Calculations on a Si vacancy (charge -1; spin moment 1 μB; 8.8 Å into the Si from the interface; nearest its centre are Si at 0.8 Å, Si at 2.1 Å and Si at 2.2 Å) in a stack of model 3 of the SiO2/Si(001) interface with PBEsol on HSE06 geometries (remark: atoms' shifts narrowly missed their lab check; one small model of the interface; atoms move off their sites) yield a defect-induced initial-state Si 2p core-level shift for one atom 4.4 Å from the defect center of -0.32 eV.